DFT results

Sn₃Ge₃P₅N₃ (P6̄, no. 174) by revPBE (remark: doubtful: it includes the strain energy of another functional's geometry) -> energy of mixing from Sn3Ge3N8 and Sn3Ge3P8 in the P-6 structure 255.9 meV/atom